Task: estimate the r2SCAN+rVV10 result for tetragonal ordered BeTe0.75Se0.25 (space group P-4m2, no. 115).
Answer: lattice thermal conductivity in its best direction at 300 K by the Boltzmann equation in r2SCAN 46.90 W/(m K)

Task: estimate the r²SCAN result for cubic Dy2Sn2O7 (space group Fd-3m, no. 227).
Answer: lattice thermal conductivity in its best direction at 300 K by the Boltzmann equation in r2SCAN 3.45 W/(m K)

Q: What does r²SCAN give for cubic BaSnO3 (space group Pm-3m, no. 221)?
A: The lattice thermal conductivity in its best direction at 300 K by the Boltzmann equation in r2SCAN is 8.47 W/(m K).

Q: What does r²SCAN give for rhombohedral Mg3Ga2S6 (space group R3, no. 146)?
A: The lattice thermal conductivity in its best direction at 300 K by the Boltzmann equation in r2SCAN is 6.22 W/(m K).

Task: estimate the r2SCAN+rVV10 result for tetragonal ordered AlSb0.5P0.5 (space group I-42d, no. 122).
Answer: lattice thermal conductivity in its best direction at 300 K by the Boltzmann equation in r2SCAN 32.64 W/(m K)

Task: estimate the r2SCAN+rVV10 result for tetragonal ordered Cd0.5Zn0.5Te (space group I-42d, no. 122).
Answer: lattice thermal conductivity in its best direction at 300 K by the Boltzmann equation in r2SCAN 5.53 W/(m K)

Q: What does r2SCAN+rVV10 give for tetragonal BeAs2 (space group I4_122, no. 98)?
A: The lattice thermal conductivity in its best direction at 300 K by the Boltzmann equation in r2SCAN is 11.71 W/(m K).

Task: estimate the r2SCAN+rVV10 result for tetragonal CsCd4P3 (space group P4/mmm, no. 123).
Answer: lattice thermal conductivity in its best direction at 300 K by the Boltzmann equation in r2SCAN 1.79 W/(m K)

Task: estimate the r²SCAN result for monoclinic Ca5P8 (space group C2/m, no. 12).
Answer: lattice thermal conductivity in its best direction at 300 K by the Boltzmann equation in r2SCAN 5.88 W/(m K) and share of the lattice thermal conductivity in r2SCAN at 300 K that is left in grains of 50 nm 60.2 %

Task: estimate the r²SCAN result for MgGe2O5 (space group Cmcm).
Answer: lattice thermal conductivity in its best direction at 300 K by the Boltzmann equation in r2SCAN 7.02 W/(m K)

Q: What does r²SCAN give for chalcopyrite ZnSiP2 (space group I-42d) (temperature: 300)?
A: The lattice thermal conductivity in its best direction at 300 K by the Boltzmann equation in r2SCAN is 27.91 W/(m K), the mean lattice thermal conductivity with one isotope of each element at 300 K by the Boltzmann equation in r2SCAN is 28.69 W/(m K), the share of the heat-carrying phonons' scattering that is by four-phonon collisions at 300 K by the Boltzmann equation in r2SCAN is 5.9 %, the free path beyond which half of the heat is carried at 300 K by the Boltzmann equation in r2SCAN is 518.2 nm, the lattice thermal conductivity along a at 300 K by the Boltzmann equation in r2SCAN is 27.64 W/(m K) and the lattice thermal conductivity along b at 300 K by the Boltzmann equation in r2SCAN is 27.64 W/(m K).

Q: What does r²SCAN give for GaAl3P4 (space group P-43m)?
A: The lattice thermal conductivity in its best direction at 300 K by the Boltzmann equation in r2SCAN is 48.99 W/(m K) and the rise in the lattice thermal conductivity in r2SCAN at 300 K with one isotope of each element is 2.66 %.

Task: estimate the r²SCAN result for double perovskite La2MgTiO6.
Answer: lattice thermal conductivity in its best direction at 300 K by the Boltzmann equation in r2SCAN 4.82 W/(m K)

Task: estimate the r²SCAN result for ZrOSe (space group P213).
Answer: lattice thermal conductivity in its best direction at 300 K by the Boltzmann equation in r2SCAN 8.09 W/(m K)

Task: estimate the r²SCAN result for triclinic TiSbO4 (space group P-1, no. 2).
Answer: lattice thermal conductivity in its best direction at 300 K by the Boltzmann equation in r2SCAN 3.04 W/(m K)

Task: estimate the r²SCAN result for Sr3Al2O6 (space group I4/mmm).
Answer: lattice thermal conductivity in its best direction at 300 K by the Boltzmann equation in r2SCAN 10.23 W/(m K)

Q: What does r²SCAN give for orthorhombic Sr2La2O5 (space group Cmce, no. 64)?
A: The lattice thermal conductivity in its best direction at 300 K by the Boltzmann equation in r2SCAN is 2.30 W/(m K), the mean lattice thermal conductivity with one isotope of each element at 300 K by the Boltzmann equation in r2SCAN is 2.15 W/(m K), the share of the heat-carrying phonons' scattering that is by four-phonon collisions at 300 K by the Boltzmann equation in r2SCAN is 10.7 %, the free path beyond which half of the heat is carried at 300 K by the Boltzmann equation in r2SCAN is 10.3 nm, the lattice thermal conductivity along a at 300 K by the Boltzmann equation in r2SCAN is 2.28 W/(m K) and the lattice thermal conductivity along b at 300 K by the Boltzmann equation in r2SCAN is 1.88 W/(m K).

Task: estimate the r²SCAN result for ScB3O6 (space group Ibam) (temperature: 300).
Answer: lattice thermal conductivity in its best direction at 300 K by the Boltzmann equation in r2SCAN 9.55 W/(m K), mean lattice thermal conductivity with one isotope of each element at 300 K by the Boltzmann equation in r2SCAN 7.18 W/(m K), share of the heat-carrying phonons' scattering that is by four-phonon collisions at 300 K by the Boltzmann equation in r2SCAN 8.0 %, free path beyond which half of the heat is carried at 300 K by the Boltzmann equation in r2SCAN 14.2 nm, lattice thermal conductivity along a at 300 K by the Boltzmann equation in r2SCAN 5.89 W/(m K) and lattice thermal conductivity along b at 300 K by the Boltzmann equation in r2SCAN 5.65 W/(m K)

Task: estimate the r2SCAN+rVV10 result for orthorhombic MgCd2Se3 (space group Cmc2_1, no. 36) (temperature: 300).
Answer: lattice thermal conductivity in its best direction at 300 K by the Boltzmann equation in r2SCAN 4.08 W/(m K), mean lattice thermal conductivity with one isotope of each element at 300 K by the Boltzmann equation in r2SCAN 3.79 W/(m K), share of the heat-carrying phonons' scattering that is by four-phonon collisions at 300 K by the Boltzmann equation in r2SCAN 22.2 %, free path beyond which half of the heat is carried at 300 K by the Boltzmann equation in r2SCAN 114.2 nm, lattice thermal conductivity along a at 300 K by the Boltzmann equation in r2SCAN 3.53 W/(m K) and lattice thermal conductivity along b at 300 K by the Boltzmann equation in r2SCAN 3.58 W/(m K)

Task: estimate the r2SCAN+rVV10 result for monoclinic ordered Bi2Te2.5S0.5 (space group Cm, no. 8).
Answer: lattice thermal conductivity in its best direction at 300 K by the Boltzmann equation in r2SCAN 1.42 W/(m K)

Task: estimate the r²SCAN result for triclinic Zr3SnO8 (space group P1, no. 1) (temperature: 300, grain: 20).
Answer: lattice thermal conductivity in its best direction at 300 K by the Boltzmann equation in r2SCAN 7.17 W/(m K), mean lattice thermal conductivity with one isotope of each element at 300 K by the Boltzmann equation in r2SCAN 6.61 W/(m K), share of the heat-carrying phonons' scattering that is by four-phonon collisions at 300 K by the Boltzmann equation in r2SCAN 3.7 %, free path beyond which half of the heat is carried at 300 K by the Boltzmann equation in r2SCAN 32.7 nm, lattice thermal conductivity along a at 300 K by the Boltzmann equation in r2SCAN 7.12 W/(m K) and lattice thermal conductivity along b at 300 K by the Boltzmann equation in r2SCAN 6.51 W/(m K)

Q: What does r²SCAN give for orthorhombic BeRh2O4 (space group Pnma, no. 62)?
A: The lattice thermal conductivity in its best direction at 300 K by the Boltzmann equation in r2SCAN is 74.92 W/(m K) and the rise in the lattice thermal conductivity in r2SCAN at 300 K with one isotope of each element is 0.48 %.

Task: estimate the r²SCAN result for orthorhombic BaW2O6 (space group Cmcm, no. 63) (temperature: 300) (remark: without scattering by electrons; metallic, and in good metals electrons carry most of the heat; the lattice part leaves out scattering by electrons, so may be too high).
Answer: lattice thermal conductivity in its best direction at 300 K by the Boltzmann equation in r2SCAN 16.37 W/(m K), mean lattice thermal conductivity with one isotope of each element at 300 K by the Boltzmann equation in r2SCAN 10.01 W/(m K), lattice thermal conductivity along a at 300 K by the Boltzmann equation in r2SCAN 6.32 W/(m K), lattice thermal conductivity along b at 300 K by the Boltzmann equation in r2SCAN 7.08 W/(m K) and lattice thermal conductivity along c at 300 K by the Boltzmann equation in r2SCAN 16.37 W/(m K)

Task: estimate the r²SCAN result for monoclinic Ba2Mg3H10 (space group C2/m, no. 12).
Answer: lattice thermal conductivity in its best direction at 300 K by the Boltzmann equation in r2SCAN 5.36 W/(m K)

Q: What does r²SCAN give for chalcopyrite LiInSe2?
A: The lattice thermal conductivity in its best direction at 300 K by the Boltzmann equation in r2SCAN is 8.55 W/(m K).

Q: What does r²SCAN give for CdTe?
A: The lattice thermal conductivity in its best direction at 300 K by the Boltzmann equation in r2SCAN is 6.04 W/(m K).

Q: What does r²SCAN give for wurtz-stannite Cu2MgSiS4?
A: The lattice thermal conductivity in its best direction at 300 K by the Boltzmann equation in r2SCAN is 5.38 W/(m K).

Q: What does r2SCAN+rVV10 give for rhombohedral ordered Mg0.8Zn0.2Te (space group R3m, no. 160) (temperature: 300, grain: 1)?
A: The lattice thermal conductivity in its best direction at 300 K by the Boltzmann equation in r2SCAN is 9.07 W/(m K), the mean lattice thermal conductivity with one isotope of each element at 300 K by the Boltzmann equation in r2SCAN is 8.91 W/(m K), the share of the heat-carrying phonons' scattering that is by four-phonon collisions at 300 K by the Boltzmann equation in r2SCAN is 17.5 %, the free path beyond which half of the heat is carried at 300 K by the Boltzmann equation in r2SCAN is 74.7 nm, the lattice thermal conductivity along a at 300 K by the Boltzmann equation in r2SCAN is 9.07 W/(m K) and the lattice thermal conductivity along b at 300 K by the Boltzmann equation in r2SCAN is 9.07 W/(m K).

Q: What does r²SCAN give for orthorhombic ordered Mg0.6Hg0.4Se (space group Imm2, no. 44) (temperature: 300)?
A: The lattice thermal conductivity in its best direction at 300 K by the Boltzmann equation in r2SCAN is 2.05 W/(m K), the mean lattice thermal conductivity with one isotope of each element at 300 K by the Boltzmann equation in r2SCAN is 1.37 W/(m K), the share of the heat-carrying phonons' scattering that is by four-phonon collisions at 300 K by the Boltzmann equation in r2SCAN is 25.7 %, the free path beyond which half of the heat is carried at 300 K by the Boltzmann equation in r2SCAN is 14.2 nm, the lattice thermal conductivity along a at 300 K by the Boltzmann equation in r2SCAN is 2.05 W/(m K) and the lattice thermal conductivity along b at 300 K by the Boltzmann equation in r2SCAN is 0.96 W/(m K).

Task: estimate the r²SCAN result for triclinic Bi4O7 (space group P-1, no. 2).
Answer: lattice thermal conductivity in its best direction at 300 K by the Boltzmann equation in r2SCAN 1.42 W/(m K)

Q: What does r2SCAN+rVV10 give for La2MgGeO6 (space group R-3)?
A: The lattice thermal conductivity in its best direction at 300 K by the Boltzmann equation in r2SCAN is 4.10 W/(m K).

Task: estimate the r2SCAN+rVV10 result for Cu2InAlSe4 (space group I-4).
Answer: lattice thermal conductivity in its best direction at 300 K by the Boltzmann equation in r2SCAN 5.49 W/(m K)